Simulation summary

Calculations on Co3Cu (Pm-3m, No. 221) with MACE-MPA-0 (machine-learned potential) yield a polycrystalline shear modulus in the Voigt-Reuss-Hill approximation of 88.85 GPa, an isotropic Young's modulus in the Voigt–Reuss–Hill (VRH) scheme of 229.7 GPa, an ω_max(Γ) of the simulation cell of 239.9 cm-1, an alloy formation energy referenced to the Fm-3m phases of copper and cobalt of 124.4 meV atom⁻¹, a VRH Poisson's ratio of 0.293 and a v_L (polycrystal) of 5.828 km/s.
With DFT (PBEsol), we obtain for Fe2PtNi3 (P4/mmm) a lowest q = 0 optical phonon frequency ν_opt (minus sign if imaginary) of 84.92 cm-1.
Calculations on a zinc atom occupying an iron lattice site in KFe2As2 (I4/mmm, No. 139) (1 in 10) with DFT (PBEsol) yield a length of lattice vector a of 3.733 Å, a lattice parameter c of 13.78 Å, a mean distance between the dopant and its 4 nearest neighbours of 2.462 Å and a relative change in volume per atom of 1.760 %.
Calculations on ordered InP0.5As0.5 (Pmn21, No. 31) with PET-OMat-S (machine-learned potential) yield a formation energy per atom of -0.23 eV per atom.
With MS2, we obtain for an ultrathin sheet of BN (P-6m2, No. 187) (2 layers) a m_e* of 0.50 m0.
With DFT-LDA, we obtain for Y2LaScSi4O14 (C2, No. 5) (remark: doubtful) a m_e* of 2.27 m0.
Calculations on rock-salt ZrN with DFT (PBE) yield a DOS within ~0.2 eV of E_F of 0.338 states/eV per atom and a mean Fermi speed of 10.07 10⁵ m/s.
With DFT (PBEsol), we obtain for ordered Ga0.5Al0.5N (P3m1, No. 156) a length of lattice vector a of 3.146 Å, a lattice parameter c of 5.097 Å, a ρ_calc of 4.739 g/cm3, a ⟨d_NN⟩ of 1.909 Å and a minimum atomic pair distance r_min of 1.898 Å.
Calculations on LiAlTe2 (I-42d) with DFT-LDA (remark: doubtful: it includes the strain energy of another functional's geometry) yield a formation energy per atom of -0.69 eV per atom.
Calculations on an ultrathin sheet of TiS2 (P-3m1, No. 164) (5 layers) with PBE+D3(BJ) yield a ⟨d_NN⟩ of 2.412 Å, a thickness between the outermost atoms of 25.15 Å and an average interlayer spacing of 5.568 Å.
Calculations on an ultrathin sheet of HgGeBr6 with r2SCAN meta-GGA yield an ionisation energy of 7.11 eV.
Calculations on the ordered In0.5Ga0.5P (100) surface (Pmn21, No. 31) (4.0 Å film) with DFT-LDA yield an E_vac − E_CBM of 3.83 eV.